At the HSEsol level, ruthenium at the iron position in tetragonal ScFe4P2 in P42/mnm (1 in 16) shows a density of states within about 0.4 eV of the Fermi energy of 0.289 states/eV per atom, a spin polarization near the Fermi level of -37.01 %, a net magnetic moment of the simulation cell (spin only) of 41.24 μB and a highest spin magnetic moment among all atomic sites of 3.039 μB.
According to hybrid DFT (HSE06), C substituting for N (next to 3 Al and 1 In) in In3Al4N7 in Imm2 (1 in 14) has a net magnetic moment of the simulation cell (spin only) of 1 μB.
According to DFT (PBEsol), monoclinic double perovskite MgLa2HfO6 has a ΔE_f of -3.4 eV atom⁻¹.
At the DFT (PBEsol) level, a (001) surface slab of SrIrIn2 (about 8 Å thick) (remark: doubtful) shows a density of states within about 0.2 eV of the Fermi energy of 0.569 states/eV per atom.
According to DFT (r2SCAN), the (100) surface of TiAl2 in Pmmn (4.6 Å film) has an E_surf of 1.5 J m-2.
According to hybrid DFT (HSE06), a neutral vacancy on the indium sublattice (site 1 of 2) in tetragonal Ag12CuIn3 in P4/mmm (32-atom cell, from the pure elements) (remark: doubtful: it includes the strain energy of another functional's geometry) has an E_f of 0.7 eV.
At the DFT (r2SCAN) level, nickel at the cadmium position in tetragonal CdAs2 in I4122 (1 in 8) shows a substitution energy of 1.6 eV.
According to DFT (PBEsol), monoclinic ordered In0.5Ga0.25Al0.25Te in C2 has a V/N of 32 Å³ per atom.
According to DFT (PBEsol), Ni2CuAl4 in Cm has a calculated energy gap of 0.0 eV.
At the AM05 level, tetragonal BeHgGeSe4 in I-4 shows a calculated largest energy gap near the Fermi level of 0.852 eV and a calculated energy gap between occupied and unoccupied states of 0.852 eV.
According to TM, L12 Pt3In in Pm-3m (remark: doubtful: it includes the strain energy of another functional's geometry) has a ΔE_f of -0.4 eV atom⁻¹.
According to DFT (r2SCAN), monoclinic ordered Cs1.5Rb0.5PdSe2 in Cm has a speed of sound (shear waves, polycrystal) of 1.467 km s⁻¹ and a Θ_D (elastic) of 154.2 K.
At the DFT (LDA) level, Ti2BrCl3I2 in Pm (remark: doubtful: the cells may differ in a second way, such as a distortion that only some of them made, so their differences needn't come from the stated change) shows a calculated energy gap of 0.0 eV.
At the DFT (r2SCAN) level, a neutral sulfur-on-selenium antisite in trigonal ordered HgS0.5Se0.5 in P3m1 (36-atom cell, from the pure elements) shows an E_f of 0.1 eV.
According to rVV10, arsenic at the tellurium position in hexagonal ordered NbSe1.5Te0.5 in P-6m2 (1 in 6) has a substitution energy of 0.5 eV.
At the PBEsol+D3(BJ) level, a (100) slab of orthorhombic SrO2 in Immm (18.9 Å film) shows an ionization potential of 3.2 eV.
According to r2SCAN+D3(BJ), a neutral vacancy on the chlorine sublattice in a sheet of Ag2HfCl6 (36-atom cell, from the pure elements) (remark: doubtful: it includes the strain energy of another functional's geometry) has an E_f of 3.8 eV.
According to HISS, a (001) slab of monoclinic NaAlSe2 in C2/m (5.6 Å film) has an ionization potential of 7.1 eV.
At the DFT (LDA) level, a (11-20) slab of rhombohedral In2O3 in R-3 (8.3 Å film) shows an electron affinity (EA) of 5.9 eV. As measured, In2O3 (Ia-3) has an electron affinity of 4.5 eV.
At the r2SCAN+SOC level, a (0001) slab of hexagonal Pt3Pd in P63/mmc (7.0 Å film) shows a density of states within about 0.2 eV of the Fermi energy of 1.642 states/eV per atom.
At the DFT (PBEsol) level, a neutral Si vacancy (site 2 of 2) in Ge3Si2 in I-4m2 (30-atom cell) shows a calculated energy gap between occupied and unoccupied states of 0.000 eV.
At the TASK level, the neutral hydrogen interstitial in tetragonal Pd14AuBi in P4/mmm (32-atom cell) shows a density of states within about 0.4 eV of the Fermi energy of 1.191 states/eV per atom.
According to M06-SX, monoclinic ScAgSn2Se4 in P2/m has a calculated largest energy gap near the Fermi level of 0.864 eV and a calculated energy gap between occupied and unoccupied states of 0.864 eV.
According to DFT (r2SCAN), Cu2HPS4 in P1 has a mass density of 3.553 g cm⁻³, an average nearest-neighbour interatomic distance of 1.928 Å, an a-axis length of 5.050 Å, a b of 5.137 Å, a c of 6.260 Å and an avg. distance from Cu to its 4 NNs of 2.292 Å.
At the mBJ level, NaTiIrSn in F-43m shows a median energy of optical transitions of 2.905 eV.
At the DFT (PBEsol) level, a neutral zinc-on-lanthanum antisite (site 1 of 2) in orthorhombic La3ZnO6 in Cmc21 (40-atom cell, from the pure elements) shows an E_f of 8.7 eV.
At the DFT (r2SCAN) level, a neutral Sn vacancy in CuSnBiSe3 in P21/m (24-atom cell) (remark: doubtful) shows a net magnetic moment of the simulation cell (spin only) of 0.336 μB and a highest spin magnetic moment among all atomic sites of 0.054 μB.
At the DFT (LDA) level, a (100) film of Ba2In3Bi2 (about 12 Å thick (on the ordered crystal's own axes)) shows a density of states within about 0.2 eV of the Fermi energy of 0.575 states/eV per atom.
According to DFT (PBEsol), silver at the nickel position in tetragonal CoPt4Ni4 in I4/mmm (1 in 12) has a density of states within about 0.4 eV of the Fermi energy of 1.370 states/eV per atom, a spin polarization near the Fermi level of -50.67 %, a net magnetic moment of the simulation cell (spin only) of 18.18 μB and a highest spin magnetic moment among all atomic sites of 1.882 μB.
At the r2SCAN+D3(BJ) level, a neutral native tellurium interstitial in orthorhombic MgCd4Zn2Te7 in Imm2 (28-atom cell, from the pure elements) (remark: doubtful: it includes the strain energy of another functional's geometry) shows an E_f of 1.7 eV.
At the DFT (PBEsol) level, a (010) slab of monoclinic CoCu2Al4 in Cm (5.5 Å film) shows an E_surf of 1.7 J m-2.
At the SOGGA11 level, antimony at the selenium position (site 3 of 3) in monoclinic ordered SiS0.5Se1.5 in Cm (1 in 18) shows a net magnetic moment of the simulation cell (spin only) of 1 μB and a highest spin magnetic moment among all atomic sites of 0.253 μB.